First-principles data

compound & space group & theory & result \\
\hline
monoclinic C$_9$H$_{14}$BrNO & No. 9 & r²SCAN+rVV10 & 2p-projected electron count per C site in the occupied bands 2.9; barycentre of the filled part of the C 2p band referenced to the valence band edge E$_v$ -5.09 eV; 1s-projected electron count per H site in the occupied bands 0.7; barycentre of the filled part of the H 1s band referenced to the valence band edge E$_v$ -5.25 eV; 2p-projected electron count per O site in the occupied bands 4.6; barycentre of the filled part of the O 2p band referenced to the valence band edge E$_v$ -2.47 eV \\
tetragonal Mn$_3$In$_4$Cl$_{10}$ & No. 139 & r²SCAN+U+rVV10 & 3d-projected electron count per Mn site in the occupied bands 5.2; barycentre of the filled part of the Mn 3d band referenced to the valence band edge E$_v$ -3.03 eV; 5s-projected electron count per In site in the occupied bands 2.0; barycentre of the filled part of the In 5s band referenced to the valence band edge E$_v$ -1.94 eV; 5p-projected electron count per In site in the occupied bands 0.7; 3p-projected electron count per Cl site in the occupied bands 5.6 \\